{"compound": "VPt", "space_group": "P4/nmm", "method": "DFT (LDA)", "D(E) averaged from about 0.4 eV below to about 0.4 eV above EF [states/eV per atom]": 0.927}
{"compound": "Zr3TiSi4", "space_group": "Cm", "method": "DFT-PBEsol", "remark": "doubtful: it relaxed to a cell whose proportions differ from the given one's by over 8%", "D(E) averaged from about 0.4 eV below to about 0.4 eV above EF [states/eV per atom]": 0.378, "modulus of rigidity (Hill average) [GPa]": 96.60, "isotropic Young's modulus in the Voigt–Reuss–Hill (VRH) scheme [GPa]": 238.9, "maximum phonon frequency at Γ (simulation cell) [cm-1]": 436.1, "mixing enthalpy with respect to Cmcm ZrSi and Cmcm TiSi [meV per atom]": 29.74, "Poisson's ratio (Voigt–Reuss–Hill average)": 0.237}
{"compound": "Ta2Mo2S7Se", "space_group": "P3m1", "method": "optB86b-vdW", "D(E) averaged from about 0.4 eV below to about 0.4 eV above EF [states/eV per atom]": 0.494}
{"compound": "Y4SnGe3", "space_group": "Cm", "method": "DFT-PBEsol", "D(E) averaged from about 0.4 eV below to about 0.4 eV above EF [states/eV per atom]": 0.523, "maximum phonon frequency at Γ (simulation cell) [cm-1]": 214.4, "mixing enthalpy with respect to Cmcm YSn and Cmcm YGe [meV per atom]": 27.77}
{"compound": "Pd3Pt5B4", "space_group": "Cm", "method": "DFT-HSE06", "D(E) averaged from about 0.4 eV below to about 0.4 eV above EF [states/eV per atom]": 0.207, "maximum phonon frequency at Γ (simulation cell) [cm-1]": 701.0}
{"compound": "V2Ag5Au3", "space_group": "Amm2", "method": "AM05", "D(E) averaged from about 0.4 eV below to about 0.4 eV above EF [states/eV per atom]": 0.781, "maximum local spin moment [Bohr magnetons]": 0.000}
{"compound": "Al5Sb3O3", "space_group": "Pmm2", "method": "DFT-PBEsol", "D(E) averaged from about 0.4 eV below to about 0.4 eV above EF [states/eV per atom]": 0.131, "modulus of rigidity (Hill average) [GPa]": 21.05, "isotropic Young's modulus in the Voigt–Reuss–Hill (VRH) scheme [GPa]": 56.53, "Poisson's ratio (Voigt–Reuss–Hill average)": 0.343, "longitudinal acoustic velocity (polycrystalline average) [km s⁻¹]": 4.886, "transverse acoustic velocity vT in polycrystalline form [km s⁻¹]": 2.391}
{"compound": "BaBeSi", "space_group": "Pnma", "method": "DFT-PBEsol", "D(E) averaged from about 0.4 eV below to about 0.4 eV above EF [states/eV per atom]": 0.292}
{"compound": "Sc3SnO", "space_group": "Pm-3m", "method": "DFT-HSE06", "D(E) averaged from about 0.4 eV below to about 0.4 eV above EF [states/eV per atom]": 0.790}
{"compound": "SiS2F5", "space_group": "C2/m", "method": "HSE06+D3(BJ)", "D(E) averaged from about 0.4 eV below to about 0.4 eV above EF [states/eV per atom]": 0.103, "maximum phonon frequency at Γ (simulation cell) [cm-1]": 814.6}
{"compound": "ZrMoN2", "space_group": "P-6", "method": "DFT-PBEsol", "D(E) averaged from about 0.4 eV below to about 0.4 eV above EF [states/eV per atom]": 0.201, "modulus of rigidity (Hill average) [GPa]": 153.4, "isotropic Young's modulus in the Voigt–Reuss–Hill (VRH) scheme [GPa]": 389.6, "elastic stiffness c11 [GPa]": 465.5, "elastic stiffness c12 [GPa]": 205.0, "elastic stiffness c13 [GPa]": 154.0}
{"compound": "YScAl2Ge2", "space_group": "Pm", "method": "DFT-PBEsol", "D(E) averaged from about 0.4 eV below to about 0.4 eV above EF [states/eV per atom]": 0.328, "maximum phonon frequency at Γ (simulation cell) [cm-1]": 337.6, "mixing enthalpy with respect to Cmcm ScAlGe and Cmcm YAlGe [meV per atom]": 16.00}
{"compound": "HfPd2", "space_group": "Fmmm", "method": "DFT (LDA)", "D(E) averaged from about 0.4 eV below to about 0.4 eV above EF [states/eV per atom]": 0.536}
{"compound": "NbMo3", "space_group": "P4/mmm", "method": "TM", "D(E) averaged from about 0.4 eV below to about 0.4 eV above EF [states/eV per atom]": 0.538}
{"compound": "ZnTe", "space_group": "P6_3/mmc", "method": "DFT-r2SCAN", "D(E) averaged from about 0.4 eV below to about 0.4 eV above EF [states/eV per atom]": 0.317}
{"compound": "Au4In7Sb", "space_group": "P-43m", "method": "DFT-r2SCAN", "remark": "doubtful", "D(E) averaged from about 0.4 eV below to about 0.4 eV above EF [states/eV per atom]": 0.287}
{"compound": "Mg4Au4Al3Ga", "space_group": "P-43m", "method": "SCAN", "D(E) averaged from about 0.4 eV below to about 0.4 eV above EF [states/eV per atom]": 0.374}
{"compound": "MgPt3Se8", "space_group": "R-3m", "method": "BEEF-vdW", "D(E) averaged from about 0.4 eV below to about 0.4 eV above EF [states/eV per atom]": 0.547}
{"compound": "In3GaN2SbAs", "space_group": "Cm", "method": "DFT (LDA)", "D(E) averaged from about 0.4 eV below to about 0.4 eV above EF [states/eV per atom]": 0.122, "mixing enthalpy with respect to Cm In3GaN2As2 and Cm In3GaN2Sb2 [meV per atom]": -3.236}
{"compound": "Pd9MgZn2", "space_group": "P-3m1", "method": "DFT-PBEsol", "D(E) averaged from about 0.4 eV below to about 0.4 eV above EF [states/eV per atom]": 0.863, "modulus of rigidity (Hill average) [GPa]": 44.61, "isotropic Young's modulus in the Voigt–Reuss–Hill (VRH) scheme [GPa]": 123.2, "maximum phonon frequency at Γ (simulation cell) [cm-1]": 281.9, "mixing enthalpy with respect to Pm-3m Pd3Zn and Pm-3m Pd3Mg [meV per atom]": 2.123, "Poisson's ratio (Voigt–Reuss–Hill average)": 0.381}
{"compound": "Au4SnSiBi4", "space_group": "Pm", "method": "DFT-r2SCAN", "D(E) averaged from about 0.4 eV below to about 0.4 eV above EF [states/eV per atom]": 0.372, "maximum phonon frequency at Γ (simulation cell) [cm-1]": 306.9, "mixing enthalpy with respect to P21/m Au2SnBi2 and P21/m Au2SiBi2 [meV per atom]": 10.45}
{"compound": "CuNb2S6", "space_group": "P-1", "method": "vdW-DF-cx+U", "D(E) averaged from about 0.4 eV below to about 0.4 eV above EF [states/eV per atom]": 0.336}
{"compound": "Sr2Mo4SiGe3C2", "space_group": "I4mm", "method": "BEEF-vdW", "D(E) averaged from about 0.4 eV below to about 0.4 eV above EF [states/eV per atom]": 0.503, "mixing enthalpy with respect to P4/mmm SrMo2Si2C and P4/mmm SrMo2Ge2C [meV per atom]": -0.316}
{"compound": "W3SnSe4Te4", "space_group": "Pmm2", "method": "DFT-r2SCAN", "D(E) averaged from about 0.4 eV below to about 0.4 eV above EF [states/eV per atom]": 0.260}